Compound; System; Functional; Remark; Mean initial-state O 1s binding-energy shift (relative to the same atoms without the defect) [eV]
InGaZnO4 in a low-density amorphous state at 5.53 g/cm³; "9 non-hydroxyl O atoms (those within 4 Å of the defect) at interstitial H (charge -1; as a hydroxyl; nearest metals Zn at 2.3 Å, Zn at 2.4 Å, Ga at 3.0 Å, In at 3.0 Å and Zn at 3.0 Å)"; r2SCAN meta-GGA; "not checked against measurements; a learned potential made the glass; metals trap two of the electrons, and in HSE06 such forms are almost never as stable as charge +1; includes a lasting rearrangement of the glass; without the cell's charged background, about 0.2 eV higher per unit of positive charge"; -0.29